Computed values

Task: estimate the HSE06 result for BaZn3O4 (P21/m, no. 11).
Answer: calculated band gap Eg 3.30 eV

In the lab, Al2S3 (wurtzite) shows a density of 2550 kg/m³.
Task: estimate the vdW-DF3-opt2 result for Al2S3 (I41/amd, no. 141).
Answer: crystal density 2.69 g/cc and energy relative to competing phases -54 meV per atom

Q: What does r2SCAN give for Ca6ZrO8 (Cmc21, no. 36)?
A: The volume is 13.8 Å³/atom.

Q: What does r2SCAN give for In2Ti8N9 (P-3m1, no. 164) (treated as non-magnetic)?
A: The crystal density is 5.81 g/cc, the cohesive energy is 6.11 eV per atom and the electronic DOS g(EF) is 0.332 per eV per atom.

Task: estimate the HSE06 result for MgNiZrTi3O10 (P2/m, no. 10).
Answer: calculated band gap Eg 3.56 eV

Task: estimate the r2SCAN+U result for AgMo2O7 (P21).
Answer: formation energy -1.52 eV per atom

Q: What does r2SCAN give for Hf5CN4 (I4/m, no. 87)?
A: The magnetic moment is 0.00 μ_B/atom.

Task: estimate the r2SCAN+rVV10 result for Tl2CS3 (C2/c, no. 15).
Answer: volume 23.7 Å³/atom

Q: What does r2SCAN give for Ba2Sc5In3O2 (I4/mmm, no. 139)?
A: The formation energy is -1.41 eV per atom.

Task: estimate the r2SCAN result for CsTa2WS6 (P63/mcm, no. 193).
Answer: K0 44 GPa

Q: What does r2SCAN give for Mn4AlSi3N8 (P-4, no. 81)?
A: The magnetic moment is 0.04 μ_B/atom.

Q: What does HSE06 give for K2MoO4 (C2/m, no. 12)?
A: The calculated band gap Eg is 5.87 eV.

Task: estimate the r2SCAN result for a (101) slab of NiCu11Ge3Sb (P21/m, no. 11) (treated as non-magnetic).
Answer: E_surf 0.99 J/m^2

Q: What does r2SCAN give for Cu3MoAsSe3 (Cmc21)?
A: The magnetic moment is 0.00 μ_B/atom.

Task: estimate the r2SCAN result for Sr4V3O10 (I4/mmm, no. 139).
Answer: crystal density 5.37 g/cc, energy relative to competing phases 0 meV per atom and cohesive energy 5.96 eV per atom

Task: estimate the r2SCAN result for CsNdZnTe3 (Cmcm, no. 63).
Answer: shear modulus of elasticity 10 GPa and E-modulus 25 GPa